Computed values

| Crystal | Space group | Functional | Modulus of the palladium nuclear quadrupole coupling e²Qq/h [MHz] | Highest NQR transition frequency for Pd [MHz] |
|---|---|---|---|---|
| La$_{2}$PdCu$_{6}$Al$_{3}$ | #10 | DFT (r2SCAN) | 134 | 36.8 |